Calculated properties

Formula & Symmetry & System & Functional & Remark & Result & observed \\
\hline
D024 Pd$_{3}$Hf(0001) & P6$_{3}$/mmc & 11.6 Å thick layer & r2SCAN & doubtful: it includes the strain energy of another functional's geometry & surface energy 1.75 J/m2 & - \\
chalcopyrite CdGeAs2 & I-42d & neutral As-on-Ge antisite, 32-atom cell, from the pure elements & r2SCAN & - & formation energy 1.11 eV & - \\
Cu(001) & - & 7.3 Å thick layer & PBEsol & doubtful: it includes the strain energy of another functional's geometry & surface energy 1.83 J/m2 & Cu (Fm-3m): mean surface energy = 1.72 J/m² (solid at melting point) \\
trigonal PtSnSSe$_{3}$ & P3m1 & neutral Li in an interstitial position (Li$_{i}$), 24-site supercell & PBE+D3(BJ) & - & density of states within about 0.4 eV of the Fermi level 0.220 states/eV per atom & - \\